At the ωB97M-V//r2SCAN+rVV10 level, trihydrido(trimethylamine)aluminium adsorbed on a full inhibitor layer of (dimethylamino)trimethylsilane (bound by SiMe3(NMe2) + H* → SiC3H9* + C2H7N; 2.8 per nm²), less one molecule per cell, on amorphous SiO2 surface bearing 4.1 OH groups per nm² (1.45 nm² cell) (remark: not checked against measurements; one patch of a glass that a learned potential made; the slab has a lower form) shows an adsorption energy of the intact molecule, negative when bound of -0.67 eV.

According to rev-vdW-DF2//r2SCAN+rVV10, (cyclopentadienyl)tris(dimethylamido)hafnium adsorbed on a full inhibitor layer of hexanethiol (bound by HexSH → C6H13S* + ½ H2; 6.1 per nm²) on clean tungsten (110) surface (1.48 nm² cell) (remark: not checked against measurements) has an adsorption energy of the intact molecule, negative when bound of -0.50 eV.

At the optB88-vdW//r2SCAN+rVV10 level, H2O adsorbed on a full inhibitor layer of butanoic acid (bound by nPrCOOH + OH* → C4H7O2* + H2O; 5.0 per nm²) on amorphous HfO2 with 6.7 OH per nm² (1.19 nm² cell) (remark: r2SCAN+rVV10 missed its lab check on layers' densities and losses; one patch of a glass that a learned potential made) shows an adsorption energy of the intact molecule, negative when bound of -0.80 eV.

At the rev-vdW-DF2//r2SCAN+rVV10 level, MoO2Cl2 adsorbed on a full inhibitor layer of (dimethylamino)trimethylsilane (bound by SiMe3(NMe2) → SiC3H9* + C2H6N*; 1.1 per nm²), less one molecule per cell, on 0.25 ML O(hcp)/Ru(0001) in the (2×2) phase (1.76 nm² cell) (remark: not checked against measurements) shows an adsorption energy of the intact molecule, negative when bound of -2.03 eV.

According to optB88-vdW//r2SCAN+rVV10, Si2Cl6 adsorbed on a full inhibitor layer of aniline (bound by aniline → C6H6N* + ½ H2; 4.5 per nm²) on clean TiN(100) (1.78 nm² cell) (remark: not checked against measurements; its electronic state is in doubt) has an adsorption energy of the intact molecule, negative when bound of -0.55 eV.

At the r2SCAN+rVV10 level, H2O adsorbed on a full inhibitor layer of 1,2,4-triazole (bound by triazole → C2H2N3* + ½ H2; 5.4 per nm²) on bare Cu(111) (1.48 nm² cell) (remark: this method missed its lab check on layers' densities and losses; includes a rearrangement of the surface) shows an adsorption energy of the intact molecule, negative when bound of -0.39 eV.